Calculated properties

Calculations on Au₃NbSe₃Te (No. 160) with r2SCAN meta-GGA yield an electron band mass of 0.25 m0.
With SOGGA, we obtain for Ta₃WB₄ (No. 2) (remark: doubtful: it includes the strain energy of another functional's geometry) a formation energy per atom of -0.81 eV/atom.
Calculations on LaAu₆Si₂ (No. 123) ((001) biaxial strain, ε_∥ = +1.6%, ε_⊥ = 0) with r2SCAN meta-GGA yield a computed E_g of 0.00 eV.
With AM05, we obtain for Zr₂PtCo₃Si₄ (No. 115) a formation energy per atom of -0.93 eV/atom.